Crystal	Symmetry	Theory	ρ_calc [g cm⁻³]	E_hull (compound itself excluded from the hull) [meV/atom]	Cohesive energy of the solid [eV atom⁻¹]
Ag2W2O7	P-1	r2SCAN	7.68	-7	5.52